[r2SCAN on HSE06 geometries] baddeleyite (zirconium(IV) oxide), Zn on the Zr site, charge -1, spin 1/2, about C1 symmetry, nucleus: Zr with 7 O at 2.02 to 2.33 Å, 4.67 Å from the atom with the most spin (remark: this charge is never the stable one; the isotropic part is numerically unsure by about 3 MHz; the isotropic part lacks core polarization; in a test radical the isotropic part was over 25% off the all-electron value): ⁹¹Zr Fermi contact term A_iso = -8.49 MHz